Calculated properties

crystal; case; method; remark; result
polar Pca2₁ HfO2 containing Gd on 6.25% of cation sites together with compensating O-site vacancies on 1.56% of O sites; (001) film, -3% biaxial strain, Hf30Gd2O63 SQS cell, single domain, axis 1 = long axis, axis 3 ∥ P (fluorite reference); DFT-PBEsol; "not checked against measurements; functionals disagree widely"; d33,f along the film normal -1.47 pm/V
polar orthorhombic (Pca21) HfO2 with Al on 6.25% of the cation sites, Sc on 6.25% of the cation sites and compensating vacancies on 3.12% of the O sites; stress-free, one quasi-random Hf28Al2Sc2O62 cell, single domain, axis 1 the long one and 3 along the polarization as counted from fluorite; r2SCAN+rVV10; "not checked against measurements; functionals disagree widely"; d33,f (clamped film, along c) 2.15 pm/V
polar Pca2₁ HfO2 containing Mg on 6.25% of cation sites together with compensating O-site vacancies on 3.12% of O sites; (111) film, +2% biaxial strain, Hf30Mg2O62 SQS cell, single domain, axis 1 = long axis, axis 3 ∥ P (fluorite reference); DFT-r2SCAN; not checked against measurements; d33,f along the film normal 4.05 pm/V
wurtzite GaN with Lu on 33.3% of the cation sites; (0001) film at 0% biaxial strain, one quasi-random Ga32Lu16N48 cell, single domain; DFT-PBEsol; the same calculation in r2SCAN+rVV10 missed its lab check; d33,f along the film normal 8.03 pm/V